Calculated properties

ordered Mg<sub>0.75</sub>Zn<sub>0.25</sub>O (No. 166), uniaxial [1-100] strain of -1.6% by DFT-HSE06 => theoretical band gap 5.2 eV
KSrMgIn (No. 216) by DFT-r2SCAN => theoretical band gap 0.0 eV